Computed values

[r2SCAN+rVV10//rev-vdW-DF2] reaction O2* → 2 O* on Ru(0001) precovered with 1.3 chd per nm², 1.59 nm² cell, chd: 1,3-cyclohexadiene (remark: the same calculation in rev-vdW-DF2 missed its lab check on clean surfaces' barriers; the search may have missed a lower arrangement of the layer; any barrier to entering the layer is left out; the saddle is mainly another motion than the bond's breaking): TS energy vs. gas-phase reactant = -2.31 eV